Simulation summary

At the GGA-PBEsol level, CsAg3Te2 [C2/m] shows a bulk modulus K of 12 GPa.
According to r²SCAN+rVV10, a neutral Ba vacancy in BaMnCO3F2 [P63/m] (48-atom cell) (remark: doubtful: the cell's symmetry or starting geometry may have kept it from a lower structure) has a largest single-site spin moment (m_max) of 3.998 μB.
At the r²SCAN+D3(BJ) level, the (100) face of RhCaAsF [P4/nmm] (10.0 Å film) shows a N(E) within ~0.2 eV of EF of 0.211 states/eV per atom.
At the r²SCANh level, a neutral Mg vacancy defect in K-Na-Mg-Bi compound KNaMg2Bi2 [P4mm] (24-atom cell) shows a computed largest Eg near the Fermi energy of 0.511 eV and a computed energy gap between occupied and unoccupied states of 0.000 eV.
At the PET-OMat-S (machine-learned potential) level, YScHg4 [P-1] shows a volume per atom of 23.6 Å³ per atom.
According to GGA-PBEsol, Ag3Cu2 [I4/mmm] has a volume per atom of 14.5 Å³ per atom.
At the MACE-MPA-0 (machine-learned potential) level, SrMgZn [P4/nmm] shows a formation energy per atom of -0.18 eV per atom.
According to DFT-LDA, a (100) film of Zr2Sn (about 8 Å thick, with Pb for the outermost Sn) has a N(E) within ~0.2 eV of EF of 1.311 states/eV per atom.
At the GFN1-xTB (tight binding) level, Ge3Si [Pmm2] shows a computed energy gap between occupied and unoccupied states of 0.000 eV.
According to PBEsol+D3(BJ), Au substituting for Cd (site 2 of 3) in MgCd7O8 [P3m1] (1 in 21) (remark: doubtful: it includes the strain energy of another functional's geometry) has a substitution energy E_sub of 3.58 eV.
According to PBEsol+U, chalcopyrite AlAgTe2 has a computed largest Eg near the Fermi energy of 1.092 eV and a computed energy gap between occupied and unoccupied states of 1.092 eV. Measurements on it find a band gap of 2.27 eV (chalcopyrite, 300 K).
According to r²SCAN, the (100) face of Ti-Ru-Fe compound Ti6RuFe [I4/mmm] (8.5 Å film) has an average nearest-neighbor distance of 2.549 Å, a separation of the film's two opposite outermost atomic planes of 6.356 Å and a minimum nearest-neighbour distance of 2.437 Å.
According to SCAN, a Ge-for-Bi substitution in Li-Bi compound LiBi [P4/mmm] (1 in 16) (remark: doubtful: it includes the strain energy of another functional's geometry) has a substitution energy E_sub of 0.68 eV.
According to HSE12s, a Pt-for-Ni substitution in Sr-Ni-Cu-Zn compound SrNiCuZn [R3m] (1 in 8) has a N(E) within ~0.4 eV of EF of 0.366 states/eV per atom.
According to GGA-PBEsol, neutral Li at an interstitial site in TlNiGaF6 (thallium nickel gallium fluoride) [P312] (27-atom cell, from the pure elements) has a formation enthalpy of -1.80 eV.
According to r²SCAN, the (101) face of CuAu I (11.1 Å film) has a surface energy per unit area of 1.13 J/m2.
At the GGA-PBEsol level, a Zn-for-Ni substitution (next to 2 Si and 6 V) in V2CoNi2Si4 (vanadium cobalt nickel silicide) [P3m1] (1 in 8) shows a unit-cell parameter a of 3.673 Å, a length of lattice vector c of 10.28 Å, an average bond length at the dopant site (8 nearest neighbors) of 2.639 Å and a relative variation of the volume per atom of 0.999 %.
At the r²SCAN level, a neutral N vacancy defect (site 1 of 2) in Y3Sc2AlN6 (yttrium scandium aluminum nitride) [C2/m] (36-atom cell) shows an average outward displacement of the defect's nearest neighbors of 0.089 Å and a maximum host-atom displacement of 0.215 Å.
According to r²SCAN+rVV10, As substituting for Se (site 3 of 3) in Ga4Se3S [Pmc21] (1 in 12) has a computed largest Eg near the Fermi energy of 1.046 eV and a computed energy gap between occupied and unoccupied states of 0.000 eV.
At the HSE level, the (11-20) face of GeHfO3 [R3m] (8.6 Å film) shows a surface energy per unit area of 0.70 J/m2.
At the GGA-PBEsol level, the (110) face of Pd-In compound Pd8In [I4/mmm] (11.8 Å film) shows a surface energy per unit area of 1.88 J/m2.
At the GGA-PBEsol level, a Sr-for-Y substitution (site 1 of 3) in Y3Sc2InN6 (yttrium scandium indium nitride) [C2] (1 in 9) shows a substitution energy E_sub of 3.93 eV.
According to GGA-PBEsol, a neutral W vacancy defect (site 2 of 3) in W-Rh compound W3Rh5 [Amm2] (32-atom cell, W-rich) has a formation enthalpy of 2.27 eV.
According to r²SCAN, Sn substituting for In (4-fold site) in tetragonal InTe [I4/mcm] (1 in 16) has a unit-cell parameter a of 8.549 Å, a length of lattice vector c of 7.261 Å, an average bond length at the dopant site (4 nearest neighbors) of 2.952 Å and a relative variation of the volume per atom of -0.152 %.
According to HSE, a neutral P-on-As antisite (site 1 of 2) in Nb8As3P5 [Cmm2] (32-atom cell, from the pure elements) (remark: doubtful: it includes the strain energy of another functional's geometry) has a formation enthalpy of -0.64 eV.
At the rVV10 level, NiHfP2 [P4/nmm] (remark: doubtful: the average over energy may be far from the value at the Fermi level itself, and can even change the other way) shows a N(E) within ~0.4 eV of EF of 0.512 states/eV per atom.
According to optPBE-vdW, the (010) surface of Hf2NbVN4 [Cm] (7.8 Å film) has a computed band gap of 0.00 eV.
According to r²SCAN, the (010) surface of Cd3Zn2S3Te2 [Cm] (8.3 Å film) has a computed smallest direct gap of 2.183 eV.
At the HSE level, KPbP [P63mc] shows a unit-cell parameter a of 4.148 Å, a length of lattice vector c of 12.69 Å, a theoretical density of 4.871 g/cm³, an average nearest-neighbor distance of 2.879 Å and a minimum nearest-neighbour distance of 2.728 Å.
At the r²SCAN level, a slab cut parallel to the (001) plane of Co-Ni compound CoNi2 (about 10 Å thick) shows a magnetic moment per atom of 1.13 μB per atom.
According to GGA-PBEsol, the (11-20) face of Y2SnC (yttrium tin carbide) [P63/mmc] (9.0 Å film) has a N(E) within ~0.2 eV of EF of 0.396 states/eV per atom.
According to r²SCAN+rVV10, the Mn-Pt-Ni compound MnPtNi4 [P2/m] has a N(E) within ~0.4 eV of EF of 0.776 states/eV per atom, an electron spin polarization in an energy window around EF of -50.87 % and a largest single-site spin moment (m_max) of 3.778 μB.